Calculated properties

With GLLB-SC, we obtain for a two-dimensional (2D) nanosheet of WSSe (+0.5% equibiaxial in-plane strain) a computed smallest direct gap of 2.281 eV. Calculations on KScAg4O4 [#119] with GGA-PBEsol yield a computed smallest direct gap of 1.125 eV. With GW (G0W0@PBEsol), we obtain for antifluorite lithium oxide a computed smallest direct gap of 7.607 eV. Calculations on Pb3HfTi2O9 [P4/mmm] with PBEsol0 yield a computed smallest direct gap of 3.626 eV.